Within PW91, SnSi2 (P-3m1) is found to have a density of states within about 0.2 eV of the Fermi level of 0.279 states/eV per atom.

AlCu (P4/mmm) (-0.75% strain applied along the [110] axis) was studied in r2SCAN (remark: doubtful: it relaxed to a cell whose proportions differ from the given one's by over 8%), where its density of states within about 0.2 eV of the Fermi level equals 0.274 states/eV per atom, its mean Fermi velocity equals 9.442 10⁵ m/s, its energy relative to the unstrained cell equals 0.417 meV/atom and its uniaxial stress, positive in tension equals -1.035 GPa.

Within PBE, rock-salt ScP (Fm-3m) is found to have a density of states within about 0.2 eV of the Fermi level of 0.128 states/eV per atom, a shear modulus (Hill average) of 63.78 GPa, a Young's modulus (Hill average) of 157.1 GPa, an elastic constant C11 of 219.5 GPa, an elastic constant C12 of 36.76 GPa and an elastic constant C44 of 49.96 GPa.

Within PBE, Mg3CO (Cmme) is found to have a density of states within about 0.2 eV of the Fermi level of 0.068 states/eV per atom.

B2 RuAl was studied in LDA, where its density of states within about 0.2 eV of the Fermi level equals 0.767 states/eV per atom and its mean Fermi velocity equals 5.718 10⁵ m/s.

Within LAK, MgCuO2 (P4mm) is found to have a density of states within about 0.2 eV of the Fermi level of 0.174 states/eV per atom and a mean Fermi velocity of 6.517 10⁵ m/s.

TiNbRu2 (Fm-3m) (at 10 GPa) was studied in PBE (remark: doubtful), where its density of states within about 0.2 eV of the Fermi level equals 0.833 states/eV per atom.

Within PBE, Ti3Cr2N5 (C2/m) (biaxially strained by +0.8% in the (010) plane) is found to have a density of states within about 0.2 eV of the Fermi level of 0.378 states/eV per atom, a spin polarisation near the Fermi level of -9.78 % and a largest spin moment on one atom of 2.417 μB.